formula; space group; case; method; remark; surface energy per unit area [J/m2]
CaAu₅; F-43m, no. 216; (111) surface plane; DFT-r2SCAN; -; 0.85
CaV₃O₈; C2/m, no. 12; (10-1) surface plane; r²SCAN+U; perhaps lowered by a distortion; 0.53
Sr₂Al₆O₁₁; Pnnm, no. 58; (010) surface plane; DFT-r2SCAN; -; 1.63
CaSi2; I41/amd; (112) surface; DFT-r2SCAN; -; 0.66
TiAuGa₂; P4/mmm, no. 123; (101) surface plane; DFT-r2SCAN; -; 1.35
LiPd₃Si₂; P2₁/m, no. 11; (101) surface plane; DFT-r2SCAN; perhaps lowered by a distortion; 0.89
Gd₂Ni₂Zn; Immm, no. 71; (001) surface plane; DFT-r2SCAN; -; 1.20
Na2Sc3Te6; C2/m; (001) surface; DFT-r2SCAN; -; 0.26
Nd₂Rh₄In₃; Cmce, no. 64; (131) surface plane; DFT-r2SCAN; -; 1.39
Ba₂Sn₃O₈; C2/m, no. 12; (100) surface plane; DFT-r2SCAN; -; 0.64
ScHf; P-6m2, no. 187; (21-30) surface plane; DFT-r2SCAN; -; 1.70
Zr₃Cd; Pm-3m, no. 221; (111) surface plane; r²SCAN+rVV10; -; 1.84